When a Zn atom (bonded to 5 O; 2.32 Å from the defect) at an O vacancy holding one H (charge +1; as H on metal; the missing O was bonded to 2 In, 1 Ga and 1 Zn; nearest metals Ga at 1.8 Å, Zn at 2.3 Å, In at 2.6 Å, In at 2.9 Å and In at 3.1 Å) in amorphous mixed oxide of indium, gallium and zinc in the atomic proportions 3:1:1 is calculated with LAK on r2SCAN geometries (remark: such values missed their lab check; a learned potential made the glass), the quadrupole coupling C_Q of ⁶⁷Zn is 17.6 MHz.